Computed values

| compound | space group | method | remark | formation energy [eV/atom] |
|---|---|---|---|---|
| Sr2CaBr6 | C2/m | LDA | doubtful: it includes the strain energy of another functional's geometry | -2.40 |